crystal	symmetry	method	remark	ΔE_mix vs. Pm CoNi3Ge2Si2 and Pm CoPd3Ge2Si2 [meV per atom]
monoclinic Pd2NiCoGe2Si2	Pm	RPBE	doubtful: it includes the strain energy of another functional's geometry	37.06